Simulation summary

BaHfV2O8 in P-3m1, no. 164, +2% biaxial strain in the (10-10) plane, other dimensions held by r2SCAN → mean distance to the nearest neighbour 1.830 Å, shortest distance from Ba to its first shell of neighbours 2.903 Å, longest distance from Ba to its first shell of neighbours 2.931 Å
potassium hexafluorotantalate in Fm-3m, no. 225, on the lattice of TlTaF6 by r2SCAN → mean distance to the nearest neighbour 2.023 Å
AlB3N4 in P-4m2, +3.6% biaxial strain in the (001) plane, other dimensions held by r2SCAN → mean distance to the nearest neighbour 1.667 Å, shortest distance from Al to its first shell of neighbours 1.844 Å, longest distance from Al to its first shell of neighbours 1.844 Å
CrW2 in C2/m, no. 12, on the lattice of VW2 by r2SCAN → mean distance to the nearest neighbour 2.668 Å, mean distance from the Cr site to its 8 nearest neighbours 2.677 Å